{"compound": "Ga2PSb", "space_group": "P3m1", "system": "-1% biaxial strain in the (0001) plane", "method": "SevenNet-0 (machine-learned potential)", "volume [Å³/atom]": 24.5}